According to HSE06 on r²SCAN geometries, an O atom (bonded to 2 In and 1 Zn; 3.71 Å from the defect) at interstitial H (charge +1; as a hydroxyl; nearest metals Zn at 2.4 Å, Zn at 2.4 Å, In at 2.6 Å, Ga at 2.7 Å and In at 2.9 Å) in amorphous 5:1:6 indium-gallium-zinc oxide (remark: such values missed their lab check; a learned potential made the glass) has a quadrupole coupling C_Q of ¹⁷O of 3.89 MHz.

At the DFT-r2SCAN level, an O atom (bonded to 1 In, 1 Ga and 1 Zn at 1.83 to 2.09 Å) in amorphous 2:3:1 indium-gallium-zinc oxide (defect-free, quenched sample 7) (remark: such values missed their lab check; a learned potential made the glass) shows a quadrupole coupling C_Q of ¹⁷O of 5.86 MHz and a field-gradient asymmetry η of 0.50.

At the DFT-r2SCAN level, an O atom (bonded to 2 In and 1 Ga; 3.95 Å from the defect) at interstitial H (charge +1; as a hydroxyl; nearest metals Ga at 2.5 Å, Ga at 2.7 Å, Ga at 2.7 Å, In at 2.7 Å and Ga at 3.3 Å) in amorphous In-Ga mixed oxide with a molar In-to-Ga ratio of 1:2 (remark: such values missed their lab check; a learned potential made the glass) shows a quadrupole coupling C_Q of ¹⁷O of 5.50 MHz and a field-gradient asymmetry η of 0.30.

According to DFT-r2SCAN, an O atom (bonded to 3 Ga; 3.07 Å from the defect) at an O vacancy (charge 0; the missing O was bonded to 1 In, 1 Ga and 1 Zn; nearest metals Zn at 2.1 Å, In at 2.3 Å, Ga at 2.5 Å, Ga at 2.6 Å and Zn at 3.2 Å) in amorphous 3:2:1 indium-gallium-zinc oxide (remark: such values missed their lab check; a learned potential made the glass) has a quadrupole coupling C_Q of ¹⁷O of 5.68 MHz and a field-gradient asymmetry η of 0.42.

At the HSE06 on r²SCAN geometries level, an O atom (bonded to 3 Ga at 1.87 to 1.93 Å) (the lower in coupling of 2 such) in amorphous Ga-Zn mixed oxide with a molar Ga-to-Zn ratio of 2:1 (defect-free, quenched sample 6) (remark: such values missed their lab check; a learned potential made the glass) shows a quadrupole coupling C_Q of ¹⁷O of 6.17 MHz.

According to DFT-r2SCAN, an O atom (of a hydroxyl; neighbours Ga at 1.87 Å (which has 4 O), In at 2.17 Å (5 O); H at 0.996 Å; 1.0 Å from the defect) at an O vacancy holding two H (charge +2; as one H on metal and a hydroxyl; the missing O was bonded to 1 Ga and 3 Zn; nearest metals Zn at 1.9 Å, Zn at 2.0 Å, Zn at 2.3 Å, Ga at 3.1 Å and Zn at 3.4 Å) in amorphous 2:1:3 indium-gallium-zinc oxide (remark: such values missed their lab check; a learned potential made the glass; the sign means little, as η is near 1) has a quadrupole coupling C_Q of ¹⁷O of -4.08 MHz and a field-gradient asymmetry η of 0.89.

At the LAK on r²SCAN geometries level, an O atom (bonded to 2 In and 1 Zn; 3.36 Å from the defect) at an O vacancy holding two H (charge 0; as two H on metals; the missing O was bonded to 1 In and 3 Zn; nearest metals Zn at 1.8 Å, In at 1.8 Å, Zn at 2.2 Å, Zn at 2.7 Å and In at 3.2 Å) in amorphous In-Zn mixed oxide with a molar In-to-Zn ratio of 1:2 (remark: such values missed their lab check; a learned potential made the glass) shows a quadrupole coupling C_Q of ¹⁷O of 4.55 MHz.

According to HSE06 on r²SCAN geometries, an O atom (bonded to 1 In and 2 Ga at 1.83 to 2.13 Å) in amorphous 1:4:1 indium-gallium-zinc oxide (defect-free, quenched sample 5) (remark: such values missed their lab check; a learned potential made the glass) has a quadrupole coupling C_Q of ¹⁷O of 6.66 MHz.

At the HSE06 on r²SCAN geometries level, an O atom (bonded to 1 In and 2 Ga; 2.45 Å from the defect) at interstitial H (charge +1; as a hydroxyl; nearest metals Ga at 2.4 Å, Ga at 2.6 Å, Ga at 2.7 Å, In at 2.8 Å and In at 2.9 Å) in amorphous In-Ga mixed oxide with a molar In-to-Ga ratio of 1:5 (remark: such values missed their lab check; a learned potential made the glass) shows a quadrupole coupling C_Q of ¹⁷O of 5.50 MHz.

At the DFT-r2SCAN level, an O atom (bonded to 1 In and 2 Ga; 3.63 Å from the defect) at two interstitial H from a split H2 (charge 0; as one H on metal and a hydroxyl; the metals nearest to either H are Zn at 1.6 Å, Zn at 1.9 Å, Ga at 2.3 Å, Zn at 2.5 Å and In at 2.7 Å) in amorphous 3:1:2 indium-gallium-zinc oxide (remark: such values missed their lab check; a learned potential made the glass; includes a lasting rearrangement of the glass) shows a quadrupole coupling C_Q of ¹⁷O of 5.62 MHz and a field-gradient asymmetry η of 0.35.

According to DFT-r2SCAN, an O atom (bonded to 4 Zn; 3.50 Å from the defect) at an O vacancy (charge +2; the missing O was bonded to 4 Zn; nearest metals Zn at 2.1 Å, Zn at 2.6 Å, Zn at 2.7 Å, Zn at 2.8 Å and Zn at 3.4 Å) in amorphous Ga-Zn mixed oxide with a molar Ga-to-Zn ratio of 1:5 (remark: such values missed their lab check; a learned potential made the glass) has a quadrupole coupling C_Q of ¹⁷O of -3.11 MHz and a field-gradient asymmetry η of 0.18.

According to HSE06 on r²SCAN geometries, an O atom (bonded to 1 Ga and 2 Zn at 1.82 to 1.95 Å) in amorphous In-Ga-Zn oxide (In:Ga:Zn = 1:1:2) (defect-free, quenched sample 8) (remark: such values missed their lab check; a learned potential made the glass; the sign means little, as η is near 1) has a quadrupole coupling C_Q of ¹⁷O of 4.94 MHz.

At the HSE06 on r²SCAN geometries level, an O atom (bonded to 1 Ga and 2 Zn; 3.40 Å from the defect) at interstitial H (charge +1; as a hydroxyl; nearest metals Ga at 2.5 Å, Zn at 2.5 Å, Zn at 2.8 Å, Ga at 3.0 Å and Zn at 3.3 Å) in amorphous Ga-Zn mixed oxide with a molar Ga-to-Zn ratio of 1:2 (remark: such values missed their lab check; a learned potential made the glass; includes a lasting rearrangement of the glass) shows a quadrupole coupling C_Q of ¹⁷O of 5.25 MHz.

According to LAK on r²SCAN geometries, an O atom (bonded to 3 Ga; 2.61 Å from the defect) (the higher in coupling of 2 such) at an O vacancy holding two H (charge +2; as one H on metal and a hydroxyl; the missing O was bonded to 3 Ga; nearest metals Ga at 1.9 Å, Ga at 2.0 Å, Ga at 2.1 Å, Zn at 3.0 Å and Ga at 3.1 Å) in amorphous Ga-Zn mixed oxide with a molar Ga-to-Zn ratio of 5:1 (remark: such values missed their lab check; a learned potential made the glass) has a quadrupole coupling C_Q of ¹⁷O of 5.64 MHz.

At the HSE06 on r²SCAN geometries level, an O atom (bonded to 2 Ga and 1 Zn; 2.86 Å from the defect) at an O vacancy holding one H (charge +1; as H on metal; the missing O was bonded to 1 Ga and 3 Zn; nearest metals Ga at 1.7 Å, Zn at 2.0 Å, Zn at 2.1 Å, Zn at 2.6 Å and Zn at 3.4 Å) in amorphous 1:3:6 indium-gallium-zinc oxide (remark: such values missed their lab check; a learned potential made the glass) shows a quadrupole coupling C_Q of ¹⁷O of 4.39 MHz.

According to LAK on r²SCAN geometries, an O atom (bonded to 2 In and 1 Ga; 3.06 Å from the defect) at interstitial H (charge +1; as a hydroxyl; nearest metals Ga at 2.2 Å, In at 2.6 Å, In at 3.0 Å, Ga at 3.1 Å and In at 3.2 Å) in amorphous In-Ga mixed oxide with a molar In-to-Ga ratio of 3:1 (remark: such values missed their lab check; a learned potential made the glass) has a quadrupole coupling C_Q of ¹⁷O of 4.98 MHz.